First-principles data

1. tetragonal Ba3AlO4F (I4/mcm): HSE06 formation energy -3.08 eV per atom
2. rhombohedral ZnSnCl6 (R-3): r2SCAN calculated energy gap 2.37 eV